formula	symmetry	theory	electrons per atom (filled shells, Ti 3d)	band centre from the Fermi level (filled shells, Ti 3d) [eV]	electrons per atom (filled shells, Mo 4d)	band centre from the Fermi level (filled shells, Mo 4d) [eV]	electrons per atom (filled shells, Ga 4s)	band centre from the Fermi level (filled shells, Ga 4s) [eV]
Ga4MoTi3	Pmn2_1, orthorhombic	r2SCAN meta-GGA	2.9	-1.60	5.4	-2.19	1.1	-7.02